DFT results

[DFT (PBEsol)] Ba2PbSrO4 (Cmmm): elastic Debye temperature = 307.2 K
[hybrid DFT (HSE06)] Cu2In4BiSbTe4 (C222): energy of formation = -0.32 eV/atom
[rVV10] ScZrBi (P4/nmm): density of states within about 0.2 eV of the Fermi level = 0.967 states/eV per atom
[DFT (r2SCAN)] alpha-Sn (Fd-3m), under biaxial strain of -1% in the (111) plane: density of states within about 0.2 eV of the Fermi level = 0.029 states/eV per atom, energy relative to the unstrained cell = 2.180 meV/atom, mean in-plane stress, positive in tension = -0.992 GPa
[DFT (r2SCAN)] BeHg3S4 (I-42m): volume = 22.4 Å³/atom
[DD-r2SCANH] BaPdO3 (R-3), in the CaPdO3 lattice: calculated band gap = 1.82 eV
[DFT (r2SCAN)] Ba2AuAs (Fm-3m): lowest optical phonon at the zone centre (negative if imaginary) = 56.50 cm⁻¹
[hybrid DFT (HSE06)] YRhCoP2 (I-4m2) (remark: not the ground state; without LO-TO splitting): top optical phonon = 408 cm-1
[HLE17] La2FeAlO6 (I4/m), -1.5% biaxial strain in the (001) plane (remark: not the ground state): net moment = 0.50 μB/atom
[MS0] LaNiGe2Si (I4mm): calculated band gap = 0.00 eV
[r2SCAN+rVV10] Pt3TeO2Se3 (Cm): mean distance from O to its 3 nearest neighbours = 2.159 Å
[rSCAN] BaCuSb (P-6m2): volume = 29.2 Å³/atom